Calculated properties

Calculations on the 8 non-hydroxyl O atoms (those within 4 Å of the defect) at interstitial H (charge +1; as a hydroxyl; nearest metals Zn at 2.4 Å, Ga at 2.5 Å, Zn at 2.7 Å, Zn at 3.3 Å and Zn at 3.3 Å) in low-density amorphous InGaZnO4 (4.75 g/cm³) with r²SCAN (remark: not checked against measurements; a learned potential made the glass; includes a lasting rearrangement of the glass; without the cell's charged background, about 0.2 eV higher per unit of positive charge) yield an average initial-state O 1s BE shift vs. the same atoms in the defect-free cell of 0.15 eV.